Calculated properties

At the r2SCAN level, R3m-structured InGaZnO4 with 7.7×10²⁰ Br atoms per cubic centimeter in place of 1.56% of its O atoms (Ga and Zn separated into different layers, periodic neutral dopants, 1Ga+3Zn neighbor site, undoped r2SCAN lattice parameters, w/o SOC) (remark: not checked against measurements) shows an EF relative to the CB edge of 1.009 eV.